## F6 Hg1 Li1 Mg2 (space group R-3)
DFT (r2SCAN) results
theoretical band gap: 3.80 eV

## vanadium diiodide (space group Fd-3m)
hybrid DFT (HSE06) results
theoretical band gap: 3.54 eV

## Cu2 Na1 O4 Y1 (space group P21/m)
hybrid DFT (HSE06) results
theoretical band gap: 3.31 eV

## As1 B2 Bi1 O6 (space group P21)
DD-RSH-CAM with spin-orbit coupling results
theoretical band gap: 7.85 eV

## F3 K1 O3 Rb2 W1 (space group Fmm2)
hybrid DFT (HSE06) results
theoretical band gap: 4.94 eV

## Cl4 K3 N1 O3 Zn1 (space group Pnma)
hybrid DFT (HSE06) results
theoretical band gap: 5.48 eV

## Lu2 O6 Ti1 Zn1 (space group P21/c)
r2SCANh results
theoretical band gap: 4.43 eV

## lithium metaaluminate (space group P63mc)
DFT (r2SCAN) results
theoretical band gap: 7.42 eV

## RuO2 (space group P42/mnm), no spin
DFT (r2SCAN) results
theoretical band gap: 0.00 eV
observed: RuO2 (rutile, P42/mnm): band gap = 0 eV (metallic, no gap)

## BaHgO2 (space group R-3m)
DD-r2SCANH with spin-orbit coupling results
theoretical band gap: 5.17 eV

## Al3 Li1 P2 S2 (space group F-43m)
hybrid DFT (HSE06) results
theoretical band gap: 2.39 eV

## Cu3 O4 Rb1 (space group P4/mmm)
hybrid DFT (HSE06) results
theoretical band gap: 2.30 eV